Simulation summary

With r2SCAN meta-GGA, we obtain for ZrSnSe4 in P2/m (remark: doubtful: the k-mesh, or the interpolation on it, may be too coarse) a density of states within about 0.2 eV of the Fermi level of 0.167 states/eV per atom. With PBE0, we obtain for AlYB2N4 in Pm, #6 a calculated band gap of 3.1 eV. Calculations on ordered Si0.5Ge2.5N4 in Pm, #6 with RPBE yield a mean electron effective mass of 0.32 m_e. With DFT-LDA, we obtain for NaAgS in Pnma (at 4 GPa) a volume of 17 Å³/atom. Calculations on CuAu-ordered AlGaAs2 in P-4m2 (+3% biaxial strain in the (110) plane, other dimensions held) with PBE+D3 yield an energy relative to the unstrained cell of 18.52 meV/atom and a mean in-plane stress, positive in tension of 4.031 GPa. With rSCAN, we obtain for CuCaOS in Pmmm, #47 (remark: doubtful) a density of states within about 0.2 eV of the Fermi level of 0.216 states/eV per atom. With MACE-MPA-0 (machine-learned potential), we obtain for NaK2Cl3 in P-3m1, #164 a volume of 29 Å³/atom. With r2SCAN meta-GGA, we obtain for PtPdGe2 in P4mm, #99 (initialized in orthorhombic Pmm2) a density of states at the Fermi level of 0.150 states/eV per atom and an energy relative to the P4mm structure of 0.00 meV/atom. With DFT-LDA, we obtain for Cu2AgCo in C2/m, #12 (under biaxial strain of +2% in the (001) plane) a net magnetic moment of 0.4 μB/atom. With HSE06 hybrid DFT, we obtain for ZrHfSn2O6 in P4/mmm, #123 a calculated band gap of 2.7 eV. As measured, unstrained LaN (Fm-3m) has a Debye temperature of 300 K (calorimetric). Calculations on LaN (lanthanum nitride) in Fm-3m, #225 (in the LaO lattice) with DFT (PBEsol) yield an elastic constant C44 of 62.16 GPa, a Poisson's ratio (Hill average) of 0.313, a longitudinal speed of sound in a polycrystal of 5.989 km/s, a transverse speed of sound in a polycrystal of 3.122 km/s and an elastic Debye temperature of 407.9 K. Calculations on β-Ge3N4 in P63/m (+1.5% uniaxial strain along [1-100]) with HSE06@PBE yield a calculated smallest direct gap of 3.538 eV.